First-principles data

Q: What does PBEsol give for rock-salt yttrium bismuthide?
A: The mean atomic volume is 30.3 A^3/atom.

Task: estimate the PBE result for Li4AsH (I41/a).
Answer: directional harmonic mean hole mass ⟨1/mh*⟩⁻¹ 0.983 mₑ

Q: What does PBEsol give for Cs₄HfZrI₁₂ (R3̄m, no. 166)?
A: The mean atomic volume is 42.6 A^3/atom.

Task: estimate the revPBE result for TiNb₃O₈ (Immm, no. 71).
Answer: theoretical E_gap 0.00 eV